{"compound": "DyMgIn", "space_group": "P-62m", "system": "element: In", "method": "r2SCAN, initial state alone", "mean initial-state E_B(In 3d5/2) [eV]": 443.47, "initial-state ΔE_B of In 3d5/2 (max − min over sites) [eV]": 0.39}